Simulation summary

Calculations on the reaction [C6H17N2Si]* + Mo(CO)6 → [C6H17N2Si]Mo(CO)5* + CO at a full inhibitor layer of bis(dimethylamino)dimethylsilane (bound by SiMe2(NMe2)2 → SiC6H17N2* + ½ H2; 2.0 per nm²) on bare Mo(110) (1.54 nm² cell) with rev-vdW-DF2//r²SCAN+rVV10 (remark: not checked against measurements; an unconfirmed saddle; other bonds change too) yield a TS energy relative to separated reactants of 1.68 eV and a barrier height measured from the adsorbed state of 2.11 eV. Calculations on the reaction [C6H5S]* + HfCl4 → Cl* + [C6H5S]HfCl3 at a full inhibitor layer of benzenethiol (bound by PhSH + OH* → C6H5S* + H2O; 4.2 per nm²) on amorphous HfO2 with 6.7 OH per nm² (1.19 nm² cell) with ωB97M-V//r²SCAN+rVV10 (remark: not checked against measurements; one patch of a glass that a learned potential made; other bonds change too) yield a TS energy relative to separated reactants of -0.08 eV, a barrier height measured from the adsorbed state of 0.75 eV and a ΔE, separated reactants → separated products of 0.25 eV. With HSE06-D3(BJ)//r²SCAN+rVV10, we obtain for the reaction [C4H9O3P]H* + MoO2Cl2 → [C4H9O3P]MoO2Cl* + HCl at a full inhibitor layer of butylphosphonic acid (bound by BuPO3H2 + OH* → PC4H10O3* + H2O; 0.7 per nm²) on methylated amorphous SiO₂ with 2.8 Si-CH₃/nm² and 1.4 OH/nm² (model of SiOCH) (1.45 nm² cell) (remark: not checked against measurements; from a constrained structure, not a true saddle; one patch of a glass that a learned potential made; the constraint may raise the top; the slab may have a lower form) a TS energy relative to separated reactants of -0.48 eV and a barrier height measured from the adsorbed state of 0.61 eV. Calculations on the reaction Si-C + H2 → Si-H + H-C of one molecule with one Si-C bond in amorphous Si₂₈B₂₄N₅₄C₈H₁₀ cell representing SiBCN with 8 at.% H (at one 1.9 Å bond picked as typical, with the attacked Si bonded to 2 N and 2 C, and the leaving C to 2 B and 2 Si at angles of 95°, 115° and 130° to the bond) with r²SCAN on r²SCAN+rVV10 geometries (remark: barely checked against measurements; the glass is a bond-switching model; other bonds change too; this glass's gap and easiest reactions may be those of defects; probably about 0.2 eV too low, to judge by coupled cluster on molecules) yield a TS energy (relative to the isolated molecule and bare glass) of 3.05 eV and an energy barrier relative to the most stable pre-reaction complex at the bond of 0.84 eV. Calculations on the reaction O-[C4H12NSi]* + MoCl5 → O-MoCl4* + [C4H12NSi]Cl at a full inhibitor layer of bis(dimethylamino)dimethylsilane (bound by SiMe2(NMe2)2 + H* → SiC4H12N* + C2H7N; 1.8 per nm²), less one molecule per cell, on amorphous Al₂O₃ surface bearing 7.2 OH groups per nm² (1.11 nm² cell) with HSE06-D3(BJ)//r²SCAN+rVV10 (remark: not checked against measurements; an unconfirmed saddle; one patch of a glass that a learned potential made; other bonds change too; the slab has a lower form) yield a TS energy relative to separated reactants of -1.00 eV and a barrier height measured from the adsorbed state of 0.80 eV. Calculations on the reaction [C2H3O2]* + Hf(NMe2)4 → NMe2* + [C2H3O2]Hf(NMe2)3 (Hf(NMe2)4 = tetrakis(dimethylamido)hafnium) at a full inhibitor layer of acetic acid (bound by AcOH + NH2* → C2H3O2* + NH3; 4.3 per nm²) on NH₂/NH-terminated amorphous Si₃N₄ (4.3 NH₂/nm², 4.3 NH/nm²) (1.16 nm² cell) with r²SCAN+rVV10 (remark: not checked against measurements; an unconfirmed saddle; its edge-sharing tetrahedra may be unusually reactive; one patch of a glass that a learned potential made; the slab has a lower form) yield a TS energy relative to separated reactants of 0.72 eV and a barrier height measured from the adsorbed state of 1.59 eV. With r²SCAN+rVV10, we obtain for the reaction O-H* + Mo(NMe2)4 → O-Mo(NMe2)3* + HNMe2 (Mo(NMe2)4 = tetrakis(dimethylamido)molybdenum) on hydroxylated monoclinic ZrO₂(1̄11) with 4.5 bridging OH nm⁻² (1.33 nm² cell) (remark: this method missed its lab check on barriers; a lower path may exist; its electronic state is in doubt) a TS energy relative to separated reactants of -1.10 eV. Calculations on the reaction Ru(PhEt)(Et-chd) → C16H21Ru* + H* (by C-H scission; Ru(PhEt)(Et-chd) = (1-ethyl-1,4-cyclohexadiene)(ethylbenzene)ruthenium) on a-WO₃ surface (4.1 OH nm⁻²) representing the native oxide of tungsten (1.46 nm² cell) with optB88-vdW//r²SCAN+rVV10 (remark: r2SCAN+rVV10 missed its lab check on barriers; a lower path may exist; one patch of a glass that a learned potential made; the path was followed in a higher electronic state) yield a TS energy relative to separated reactants of 0.01 eV. With r²SCAN+rVV10, we obtain for the reaction P-O + NH3 → P-NH2 + H-O of one molecule with one P-O bond in amorphous Si₂₈B₆P₄O₇₅ (BPSG, 3 B : 2 P : 14 Si) (at one 1.56 Å bond picked as typical, with the attacked P bonded to 4 O, and the leaving O to 1 P and 1 Si at an angle of 151° to the bond) (remark: barely checked against measurements; the glass is a bond-switching model; probably about 0.2 eV too low, to judge by coupled cluster on molecules; the highest of 2 saddles; the H passes by way of another atom; a higher saddle may lie on the way) a TS energy (relative to the isolated molecule and bare glass) of 1.53 eV and an energy barrier relative to the most stable pre-reaction complex at the bond of 1.89 eV. With rev-vdW-DF2 on r²SCAN+rVV10 geometries, we obtain for the reaction Si-CH3 + H2 → Si-H + CH4 of one molecule with one Si-CH3 bond in amorphous organosilicate dielectric (SiCOH) containing one -CH3 group per silicon atom (simulated as Si₂₂C₂₂O₃₃H₆₆) (at one 1.85 Å bond picked for a low transition state, with the attacked Si bonded to 2 O and 2 C, and the leaving C to 3 H and 1 Si at angles of 111°, 111° and 113° to the bond) (remark: barely checked against measurements; the glass is a bond-switching model; other bonds change too; probably about 0.2 eV too low, to judge by coupled cluster on molecules) a TS energy (relative to the isolated molecule and bare glass) of 2.81 eV and an energy barrier relative to the most stable pre-reaction complex at the bond of 2.91 eV. With rev-vdW-DF2//r²SCAN+rVV10, we obtain for the reaction Ta(NMe2)5 → Ta(NMe2)4* + NMe2* (Ta(NMe2)5 = pentakis(dimethylamido)tantalum) at a full inhibitor layer of bis(dimethylamino)dimethylsilane (bound by SiMe2(NMe2)2 → SiC6H17N2* + ½ H2; 1.9 per nm²) on clean Ru(0001) (1.57 nm² cell) (remark: not checked against measurements; an unconfirmed saddle; the inhibitors move aside, over an unknown barrier) a TS energy relative to separated reactants of 2.07 eV, a barrier height measured from the adsorbed state of 2.68 eV and a transition-state destabilization by the inhibitor (positive if raised), inhibited minus uninhibited surface at their respective best sites of 3.67 eV. Calculations on the reaction [C4H7O]* + Mo(cht)(CO)3 → [C4H7O]Mo(cht)(CO)2* + CO (Mo(cht)(CO)3 = tricarbonyl(cycloheptatriene)molybdenum) at a full inhibitor layer of butanal (bound by butanal → C4H7O* + ½ H2; 5.6 per nm²) on pristine (100) surface of TiN (1.78 nm² cell) with rev-vdW-DF2//r²SCAN+rVV10 (remark: not checked against measurements; a spectator ligand has slipped on or left its metal) yield a TS energy relative to separated reactants of 2.80 eV, a reaction energy with the products still adsorbed, referenced to the separated reactants of 2.28 eV and a ΔE, separated reactants → separated products of 2.33 eV. With optB88-vdW//r²SCAN+rVV10, we obtain for the reaction Mo(NtBu)2(NMe2)2 → Mo(NtBu)2(NMe2)* + NMe2* (Mo(NtBu)2(NMe2)2 = bis(tert-butylimido)bis(dimethylamido)molybdenum) at a full inhibitor layer of bis(dimethylamino)dimethylsilane (bound by SiMe2(NMe2)2 → SiC4H12N* + C2H6N*; 1.3 per nm²), less one molecule per cell, on clean W(110) (1.48 nm² cell) (remark: not checked against measurements; an unconfirmed saddle; the inhibitors move aside, over an unknown barrier) a TS energy relative to separated reactants of -2.99 eV and a transition-state destabilization by the inhibitor (positive if raised), inhibited minus uninhibited surface at their respective best sites of 1.81 eV. Calculations on the reaction O-[C3H9Si]* + Ru(EtCp)2 → O-Ru(EtCp)* + [C3H9Si]EtCp (Ru(EtCp)2 = bis(ethylcyclopentadienyl)ruthenium) at a full inhibitor layer of (dimethylamino)trimethylsilane (bound by SiMe3(NMe2) + H* → SiC3H9* + C2H7N; 3.4 per nm²) on amorphous TiO2 with 4.1 OH per nm² (1.46 nm² cell) with HSE06-D3(BJ)//r²SCAN+rVV10 (remark: not checked against measurements; a higher saddle may lie on the way; one patch of a glass that a learned potential made) yield a TS energy relative to separated reactants of 3.65 eV and a barrier height measured from the adsorbed state of 4.43 eV. With r²SCAN+rVV10, we obtain for the reaction Si-N + H2 → Si-H + H-N of one molecule with one Si-N bond in amorphous silicon nitride with 20 at.% incorporated H (SiN:H, simulated as Si₄₄N₆₂H₂₆) (lowest found in a search over such bonds) (remark: barely checked against measurements; the glass is a bond-switching model; probably about 0.2 eV too low, to judge by coupled cluster on molecules; the attacked bond doesn't fully break) a TS energy (relative to the isolated molecule and bare glass) of 1.22 eV. Calculations on the reaction P=O + HF → P(F)-OH of one molecule with one P=O bond in PSG with a 1:8 P:Si atomic ratio (modeled as Si₃₂P₄O₇₄) (mean over 3 typical bonds) with rev-vdW-DF2 on r²SCAN+rVV10 geometries (remark: barely checked against measurements; the glass is a bond-switching model; probably about 0.2 eV too low, to judge by coupled cluster on molecules) yield a TS energy (relative to the isolated molecule and bare glass) of 0.56 eV and an energy barrier relative to the most stable pre-reaction complex at the bond of 1.16 eV.